Calculated properties

CdZnTe2 (R3m, #160) (-1.5% biaxial strain in the (0001) plane) was studied in bond-order (force field) (remark: without LO-TO splitting), where its ω_max(Γ) equals 231 cm⁻¹. TiSi (Cmmm, #65) (+3% biaxial strain in the (001) plane) was studied in LDA (remark: without LO-TO splitting), where its ω_max(Γ) equals 363 cm⁻¹. TaMoC2 (P4/mmm, #123) was studied in LDA, where its DOS within ~0.2 eV of EF equals 0.470 states/eV per atom and its average electron speed at the Fermi level equals 6.755 10⁵ m/s. Experimentally, unstrained BaTiO3 (Pm-3m) has a band gap of 3.41 eV (thermal gap from high-temperature equilibrium conductivity (above 600 C), conductivity minimum vs PO2). Within HSE, cubic BaTiO3 (-0.8% biaxial strain in the (001) plane) is found to have a calculated lowest direct bandgap of 3.171 eV. Mn2SbPO6 (Cmcm, #63) was studied in r²SCAN, where its largest local magnetic moment (spin contribution) equals 4.540 Bohr magnetons. Within MACE-MPA-0 (machine-learned potential), CO2 (Ima2) (+2% biaxial strain in the (010) plane) is found to have a strain energy of 6.617 meV per atom and an avg. in-plane stress (+ = tension) of 5.393 GPa. Within SCAN, an isolated sheet of WMoSe4 (-1% biaxial strain in its plane) is found to have a calculated lowest direct bandgap of 1.609 eV. Within GGA-PBEsol, MoAs (P6_3/mmc, #194) is found to have a DOS within ~0.2 eV of EF of 0.483 states/eV per atom.